Task: estimate the harmonic transition-state theory on optB88-vdW//rev-vdW-DF2 result for the reaction CF3C(O)CO* → CF3CO* + CO* on Rh(211) (remark: the same calculation in rev-vdW-DF2 missed its lab check on barriers).
Answer: log₁₀ of the forward rate constant k$_f$ (s⁻¹) at 200 °C 8.3, log₁₀ of the forward rate constant k$_f$ (s⁻¹) at 300 °C 9.1, log₁₀ of the forward rate constant k$_f$ (s⁻¹) at 400 °C 9.7 and 300 °C reverse rate constant per site at unit coverages, log10(k/s⁻¹) -1.8